{"formula": "Sr6AuN", "sg": "C2/m", "xc": "r2SCAN+rVV10", "layer thickness d (between outermost atomic centres) [angstrom]": 3.68, "interlayer distance in the bulk crystal [angstrom]": 6.24, "closest interlayer contact distance [angstrom]": 4.39}
{"formula": "GaLaBa", "sg": "#129", "xc": "r2SCAN+rVV10", "layer thickness d (between outermost atomic centres) [angstrom]": 9.24, "interlayer distance in the bulk crystal [angstrom]": 13.24, "closest interlayer contact distance [angstrom]": 4.86}
{"formula": "NbSe2", "sg": "P-3m1", "xc": "r2SCAN+rVV10", "layer thickness d (between outermost atomic centres) [angstrom]": 3.29, "layer strain upon isolation from the bulk [%]": 0.2, "interlayer distance in the bulk crystal [angstrom]": 6.28, "closest interlayer contact distance [angstrom]": 3.60}
{"formula": "PuSBr", "sg": "#59", "xc": "r2SCAN+rVV10", "layer thickness d (between outermost atomic centres) [angstrom]": 6.43, "interlayer distance in the bulk crystal [angstrom]": 7.75, "closest interlayer contact distance [angstrom]": 3.73}
{"formula": "FeSe", "sg": "#13", "xc": "r2SCAN+rVV10", "layer thickness d (between outermost atomic centres) [angstrom]": 3.48, "layer strain upon isolation from the bulk [%]": 0.0, "interlayer distance in the bulk crystal [angstrom]": 6.58, "closest interlayer contact distance [angstrom]": 3.75}
{"formula": "Ta2Se3S", "sg": "P-1", "xc": "r2SCAN+rVV10", "layer thickness d (between outermost atomic centres) [angstrom]": 3.31, "layer strain upon isolation from the bulk [%]": 0.2, "interlayer distance in the bulk crystal [angstrom]": 6.37, "closest interlayer contact distance [angstrom]": 3.65}
{"formula": "SrSbS2F", "sg": "P4/nmm", "xc": "r2SCAN+rVV10", "layer thickness d (between outermost atomic centres) [angstrom]": 10.40, "layer strain upon isolation from the bulk [%]": 0.0, "interlayer distance in the bulk crystal [angstrom]": 13.76, "closest interlayer contact distance [angstrom]": 3.45}
{"formula": "Au2CoF8", "sg": "#12", "xc": "r2SCAN+U+rVV10", "layer thickness d (between outermost atomic centres) [angstrom]": 2.87, "interlayer distance in the bulk crystal [angstrom]": 4.95, "closest interlayer contact distance [angstrom]": 2.61}
{"formula": "Pt3CoSe8", "sg": "#166", "xc": "r2SCAN+rVV10", "layer thickness d (between outermost atomic centres) [angstrom]": 2.75, "layer strain upon isolation from the bulk [%]": -1.7, "interlayer distance in the bulk crystal [angstrom]": 5.53, "closest interlayer contact distance [angstrom]": 3.55}
{"formula": "C22H24O16Sm2", "sg": "#2", "xc": "r2SCAN+rVV10", "layer thickness d (between outermost atomic centres) [angstrom]": 12.65, "interlayer distance in the bulk crystal [angstrom]": 9.27, "closest interlayer contact distance [angstrom]": 1.65}
{"formula": "Mg3Si4O10(O2)", "sg": "Cc", "xc": "r2SCAN+rVV10", "layer thickness d (between outermost atomic centres) [angstrom]": 6.62, "interlayer distance in the bulk crystal [angstrom]": 9.32, "closest interlayer contact distance [angstrom]": 3.03}
{"formula": "ordered CoTe1.5Se0.5", "sg": "#12", "xc": "r2SCAN+rVV10", "layer thickness d (between outermost atomic centres) [angstrom]": 3.40, "interlayer distance in the bulk crystal [angstrom]": 5.49, "closest interlayer contact distance [angstrom]": 3.49}